Simulation summary

[GGA-PBEsol] F₂HNa₃ (space group Immm), +0.8% [001] uniaxial strain: wavenumber of the lowest-lying optical phonon at the Brillouin zone centre (negative if imaginary) = 148.6 1/cm, average electronic part of the relative permittivity = 2.231, orientationally averaged refractive index in the long-wavelength limit = 1.494
[HSE] HgSSe₃Zn₃ (space group P3m1): heat of formation = -0.7 eV atom⁻¹
[GGA-PBEsol] AsCa₂ClMg₂S₂ (space group Imm2): cell volume per atom = 21 Å³ per atom
[r²SCAN] BaVO2H (space group P4/mmm): heat of formation = -2.2 eV atom⁻¹
[HSE] CsH₂NaPd (space group I4mm), ε_biax = -1.5% in the (001) plane: computed minimum vertical band gap = 1.583 eV
[HSE] In3Al4P4As3 (space group R3m), at 4 GPa: computed minimum vertical band gap = 1.974 eV
[SevenNet-l3i5 (machine-learned potential)] Ni5AuSn6 (space group R-3), -2.25% biaxial strain in the (0001) plane (remark: without LO-TO splitting): highest phonon wavenumber at q = 0 (without LO–TO splitting) = 226 1/cm
[PET-OMat-S (machine-learned potential)] In₆NbSc₄Ti (space group I4/mmm): heat of formation = -0.3 eV atom⁻¹